a-SiO2 with a surface OH coverage of 4.1 per nm², reaction O-[C4H12NSi]* + Hf(OiPr)4 → O-Hf(OiPr)3* + [C4H12NSi]OiPr (Hf(OiPr)4 = tetraisopropoxohafnium) at a full inhibitor layer of bis(dimethylamino)dimethylsilane (bound by SiMe2(NMe2)2 + H* → SiC4H12N* + C2H7N; 2.1 per nm²), 1.45 nm² supercell, gas pressure 10 Pa by transition-state theory on HSE06-D3(BJ)//r²SCAN+rVV10 (remark: not checked against measurements; an unconfirmed saddle; one patch of a glass that a learned potential made; the slab has a lower form; with estimated vibrations) => common logarithm of the net per-site reaction rate in s⁻¹ at 150 °C, competition from other reactions ignored -15.9, common logarithm of the net per-site reaction rate in s⁻¹ at 250 °C, competition from other reactions ignored -13.9, common logarithm of the net per-site reaction rate in s⁻¹ at 350 °C, competition from other reactions ignored -12.4
Si (silicon), As_Si-Si_i complex, charge state +1 by r²SCAN (remark: such values missed their lab check; one k-point can split like atoms by about 0.3 eV; the frozen core may make Si's shifts 10 to 20% too large) => initial-state ΔBE(Si 2p) vs. defect-free crystal (single atom at r = 1.3 Å from defect center) 0.97 eV, initial-state ΔBE(Si 2p) vs. defect-free crystal (single atom at r = 2.3 Å from defect center) 1.06 eV, initial-state ΔBE(Si 2p) vs. defect-free crystal (single atom at r = 2.4 Å from defect center) 1.03 eV, initial-state ΔBE(Si 2p) vs. defect-free crystal (single atom at r = 2.8 Å from defect center) 0.17 eV, initial-state ΔBE(Si 2p) vs. defect-free crystal (single atom at r = 3.0 Å from defect center) 0.61 eV, initial-state Si 2p core-level binding-energy shift relative to the perfect crystal (single atom 3.5 Å from the defect center, lower value of the 2 inequivalent sites at that distance) 0.56 eV
Al-rich antiphase boundary on (1 0 1) with displacement vector 1/2[1 -1 0] in L12 Al3Li by RPBE (remark: not checked against measurements) => γ_APB, Δμ_Al = 0 relative to elemental Al 0.114 J/m^2
bare amorphous InGaZnO4, N atom (in C10H30N5Ta; bonded to 2 C and Ta; one of 3 alike) of reacted Ta(NMe2)5 (split into C8H24N4Ta (on Ga and O) and C2H6N (on Ga)), coverage 0.86 per nm² by PBEsol ΔSCF on r²SCAN+rVV10 geometries (remark: not checked against measurements; one small patch, and a learned potential made the glass; other products may be lower) => core-level N 1s binding-energy shift (relative to N bonded to 2 C and Ta in gaseous Ta(NMe2)5, the mean over its unlike such atoms) 0.90 eV